DFT results

SiO2 (amorphous, Si-CH3 coverage 4.1 nm⁻²), C atom (bonded to 3 H and Al; one of 3 alike) of intact adsorbed AlMe3, coverage 0.69 per nm² by r2SCAN+rVV10 (remark: one small patch, and a learned potential made the glass; at best metastable, as a reacted form is lower) -> bond length C-H 1.10 Å, bond length C-Al 1.98 Å, height above the adsorbate-free surface's top heavy atom 0.7 Å